Computed values

At the GGA-PBE level, AlCu (P-6m2) (-2.25% uniaxial strain along [0001], other dimensions held) (remark: without LO-TO splitting) shows a highest-frequency Γ mode without LO–TO splitting of 325 1/cm. At the PET-OMAD-S (machine-learned potential) level, VW3CN3 (Cm) (remark: without LO-TO splitting) shows a highest-frequency Γ mode without LO–TO splitting of 802 1/cm. According to MACE-MPA-0 (machine-learned potential), Ti2Sn3O10 (Cmmm) (remark: without LO-TO splitting) has a highest-frequency Γ mode without LO–TO splitting of 732 1/cm. According to PET-OMat-S (machine-learned potential), B2CoMnNi2 (Cm) (remark: without LO-TO splitting) has a highest-frequency Γ mode without LO–TO splitting of 519 1/cm.